DFT results

We ran r2SCAN+rVV10 on tetragonal AlCu4Ga3Sc2 (P-4m2) and found that its DOS within ~0.4 eV of E_F is 0.479 states/eV per atom.
We ran HSE06 hybrid DFT on W2Sn2Te5S3 (P1) and found that its DOS within ~0.4 eV of E_F is 0.335 states/eV per atom.
When orthorhombic AlAu2Sr (Cmcm) is calculated with DFT-LDA, the DOS within ~0.4 eV of E_F is 0.448 states/eV per atom.
When rhombohedral Al3Co3Si (R-3m) is calculated with BLYP, the DOS within ~0.4 eV of E_F is 0.573 states/eV per atom, the spin polarization near the Fermi level is -1.37 % and the maximum spin magnetic moment on a single atom is 0.231 Bohr magnetons.
When W substituting for Ga in Heusler Co2MnGa (Fm-3m) (1 in 8) is calculated with r2SCAN+rVV10, the DOS within ~0.4 eV of E_F is 0.641 states/eV per atom, the spin polarization near the Fermi level is 16.97 %, the total magnetic moment per cell is 36.63 Bohr magnetons and the maximum spin magnetic moment on a single atom is 3.199 Bohr magnetons.
When a neutral O_i center in rhombohedral CoRu5 (R32) (24-atom host supercell) is calculated with DFT-LDA, the DOS within ~0.4 eV of E_F is 0.934 states/eV per atom.
When a La_Sr center (next to 5 Ga and 2 Ge) in orthorhombic Ga3GeSr4 (Pmm2) (sublattice concentration 1/16) is calculated with DFT (PBEsol), the DOS within ~0.4 eV of E_F is 0.727 states/eV per atom.
When a Pd_Pt center in MgCu2-type BaPt2 (sublattice concentration 1/16) is calculated with r2SCAN meta-GGA, the DOS within ~0.4 eV of E_F is 0.425 states/eV per atom.